We ran DFT-r2SCAN on KPd2P2 [I4/mmm] and found that its formation energy from the elements is -0.51 eV/atom.